First-principles data

Formula	System	Theory	Remark	Shortest edge of the pseudocubic cell [Å]	Middle edge of the pseudocubic cell [Å]	Longest edge of the pseudocubic cell [Å]
Hf$_{0.5}$Zr$_{0.5}$O$_{2}$, tetragonal, S.G. P42/nmc	in-plane lattice fixed to the polar phase's (111) plane at 0% biaxial strain, most stable orientation of this phase, one Hf$_{16}$Zr$_{16}$O$_{64}$ special quasirandom structure	r2SCAN+rVV10	not checked against measurements	5.062	5.063	5.199
ZrO$_{2}$ in the antipolar Pbca structure with a cation-site Sn doping level of 6.25%	fully relaxed, single Zr$_{30}$Sn$_{2}$O$_{64}$ SQS	PBEsol	not checked against measurements	5.022	5.071	5.246